DFT results

Compound	Space group	System	Functional	Remark	Result
β-Ga$_2$O$_3$	-	gallium-site lithium	HSE06	shallow levels aren't counted	highest stable q 1 e; lowest stable q -2 e
Mg3ZnO4	Cmmm	Zn vacancy	r²SCAN with HSE06 band edges	-	transition level ε(-1/-2) measured from the VBM 1.36 eV; transition level ε(-1/-2) measured down from the CBM 3.92 eV
monoclinic GaInO$_4$Zn	P2/m	zinc-site magnesium next to a zinc vacancy, chemically ordered alloy	HSE06	the host may rearrange around Mg_Zn–v_Zn(0)	metastable transition level ε(0/-1) measured from the VBM 1.23 eV; metastable transition level ε(0/-1) measured down from the CBM 1.75 eV
tetragonal CaCu$_2$Si$_2$	I4/mmm	neutral calcium vacancy, Ca-rich limit	r2SCAN	-	defect formation energy 3.93 eV